DFT results

Calculations on Pb<sub>2</sub>CdSe<sub>3</sub> (P-3m1, no. 164) with DFT (LDA) yield a stiffness matrix element C33 of 88.74 GPa, a stiffness matrix element C44 of 34.10 GPa, an isotropic Poisson ratio (VRH) of 0.326, a longitudinal sound velocity v<sub>l</sub> (polycrystalline) of 3.455 km s⁻¹, a shear sound speed (polycrystalline) of 1.757 km s⁻¹ and a Debye characteristic temperature from elastic data of 199.6 K. With N12-SX, we obtain for Fr<sub>5</sub>CuO<sub>2</sub>Se (P4/mmm, no. 123) a computed bandgap of 1.56 eV. With DFT-PBEsol, we obtain for ordered IrPTe<sub>0.5</sub>S<sub>0.5</sub> (P2<sub>1</sub>, no. 4) a longitudinal sound velocity v<sub>l</sub> (polycrystalline) of 5.784 km s⁻¹, a shear sound speed (polycrystalline) of 3.340 km s⁻¹ and a Debye characteristic temperature from elastic data of 432.1 K. Calculations on Re2MoS4SeTe (Cm) with vdW-DF (remark: doubtful: it includes the strain energy of another functional's geometry) yield a Mo<sub>3</sub>S<sub>4</sub>SeTe–Re<sub>3</sub>S<sub>4</sub>SeTe mixing energy (Cm endmembers as reference) of -25.78 meV/atom.